1. Ta10VMo (C2/m): PBEsol lowest optical phonon at the zone centre (negative if imaginary) 86.35 cm⁻¹
2. TiNb7 (P4/mmm): HSE06 lowest optical phonon at the zone centre (negative if imaginary) 101.7 cm⁻¹
3. Ag2InAlS2Se2 (C2): HSE06 lowest optical phonon at the zone centre (negative if imaginary) 30.54 cm⁻¹
4. Nb₅Pd (Cmmm), under biaxial strain of +1% in the (010) plane: r2SCAN lowest optical phonon at the zone centre (negative if imaginary) 102.3 cm⁻¹
5. BaAg₂GeSSe₃ (P1), +2% uniaxial deformation along [100]: HSE06 lowest optical phonon at the zone centre (negative if imaginary) 32.26 cm⁻¹
6. Y₂TeSeF₂ (C2/m), +1% equibiaxial strain in (010), other strain components zero: r2SCAN lowest optical phonon at the zone centre (negative if imaginary) 36.77 cm⁻¹
7. MgHg₂ZnTe₄ (P3m1), [112̄0]–[0001] shear strain: +3.38%: PET-OMat-S (machine-learned potential) lowest optical phonon at the zone centre (negative if imaginary) 18.03 cm⁻¹
8. Al₂InP₃ (P6₃22), under biaxial strain of -2.4% in the (101̄0) plane: HSE06 lowest optical phonon at the zone centre (negative if imaginary) -58.78 cm⁻¹
9. NiCu2Al (F-43m): HSE12s lowest optical phonon at the zone centre (negative if imaginary) 166.8 cm⁻¹
10. Cu₂ZrSTe₂ (C2/m): PET-OMat-S (machine-learned potential) lowest optical phonon at the zone centre (negative if imaginary) 43.87 cm⁻¹, mean lattice thermal conductivity at 300 K 2.396 W/(m K), mean lattice thermal conductivity at 300 K with a single isotope of each element 2.409 W/(m K)
11. CuSnPTe (R3m): PBEsol lowest optical phonon at the zone centre (negative if imaginary) 41.49 cm⁻¹
12. AgNCO (P2₁/m), under biaxial strain of -1% in the (001) plane: rVV10 lowest optical phonon at the zone centre (negative if imaginary) 37.13 cm⁻¹
13. Ga₂Al₂P₃As (P3m1): r2SCAN lowest optical phonon at the zone centre (negative if imaginary) 59.68 cm⁻¹
14. β-Nb2N (P-31m): HSE06 lowest optical phonon at the zone centre (negative if imaginary) 160.2 cm⁻¹
15. Ba₂LaRuO₆ (P1̄), 16 GPa: PET-OMat-S (machine-learned potential) (remark: not the ground state; doubtful: the cells may differ in a second way, such as a distortion that only some of them made, so their differences needn't come from the stated change) lowest optical phonon at the zone centre (negative if imaginary) 78.25 cm⁻¹
16. Ba₂CoAgC (P4/mmm): HSE06 lowest optical phonon at the zone centre (negative if imaginary) 33.69 cm⁻¹
17. HgZnTe₂ (I4̄2d): PBEsol lowest optical phonon at the zone centre (negative if imaginary) 27.93 cm⁻¹
18. MoSi2-type Au₂Al, under biaxial strain of +1% in the (110) plane: r2SCAN lowest optical phonon at the zone centre (negative if imaginary) 75.65 cm⁻¹
19. ditantalum silicide (Ta₂Si) (I4/mcm), under biaxial strain of +1.5% in the (001) plane: r2SCAN lowest optical phonon at the zone centre (negative if imaginary) 113.5 cm⁻¹
20. alpha-VIr: PBEsol lowest optical phonon at the zone centre (negative if imaginary) 122.0 cm⁻¹
21. CaScNi₂Ga₂ (P3̄m1): HISS lowest optical phonon at the zone centre (negative if imaginary) 93.29 cm⁻¹
22. CdZnAl₄O₈ (R3m): PET-MAD-S 1.6 (machine-learned potential) lowest optical phonon at the zone centre (negative if imaginary) 130.9 cm⁻¹, mean lattice thermal conductivity at 300 K 4.793 W/(m K), lattice thermal conductivity across the c axis at 300 K 4.243 W/(m K), lattice thermal conductivity along the c axis at 300 K 5.894 W/(m K), mean lattice thermal conductivity at 300 K with a single isotope of each element 4.841 W/(m K)
23. Ca₂Cu₂SiGe (P6̄m2): PBEsol lowest optical phonon at the zone centre (negative if imaginary) 87.03 cm⁻¹
24. MgZnCd₂Te₄ (Cm), +3% equibiaxial strain in (010), other strain components zero: PBEsol lowest optical phonon at the zone centre (negative if imaginary) 34.30 cm⁻¹
25. BaAu₂P₂ (P2₁/m): r2SCAN (remark: doubtful: this method may have relaxed the cell to another structure than the given one) lowest optical phonon at the zone centre (negative if imaginary) -96.66 cm⁻¹
26. Ga₃NP₂ (P6₃mc): PBEsol lowest optical phonon at the zone centre (negative if imaginary) 48.53 cm⁻¹
27. Ti₄MoWAl₆ (C2/m), +0.8% uniaxial deformation along [010]: PBEsol lowest optical phonon at the zone centre (negative if imaginary) 122.0 cm⁻¹
28. AgSnSb (F4̄3m): PET-OMat-S (machine-learned potential) lowest optical phonon at the zone centre (negative if imaginary) 41.04 cm⁻¹
29. Pt₂NiAl₃ (R3m), +1% equibiaxial strain in (112̄0), other strain components zero: PBEsol lowest optical phonon at the zone centre (negative if imaginary) 70.03 cm⁻¹
30. manganese hexafluorozirconate (MnZrF₆) (Fm3̄m), at the lattice parameters of MnTiF₆: PET-OMat-S (machine-learned potential) lowest optical phonon at the zone centre (negative if imaginary) -113.9 cm⁻¹
31. Rb₂AgIrCl₆ (I4/m): HSE06 lowest optical phonon at the zone centre (negative if imaginary) 26.65 cm⁻¹
32. Mn₅Si (Cmmm): PET-OMat-S (machine-learned potential) lowest optical phonon at the zone centre (negative if imaginary) 153.9 cm⁻¹